| Formula | System | Theory | Remark | BE(Ni 2p3/2) relative to the Fermi edge with single-line experimental calibration [eV] | Nickel 2p3/2 core-electron binding energy shift (ΔCEBE) from the same level in the substrate [eV] |
|---|---|---|---|---|---|
| clean (110)-oriented NiAl surface | surface Ni atom (bonded to 6 Al and 4 Ni, and to Ga of the adsorbate; 0.2 Å below the adsorbate-free surface's top heavy atom) beside intact adsorbed GaEt3, surface concentration Γ = 1.08 nm⁻² | RPBE ΔSCF on r2SCAN+rVV10 geometries | its lab check passed, but had no case like this; at best metastable, as a reacted form is lower | 852.85 | -0.02 |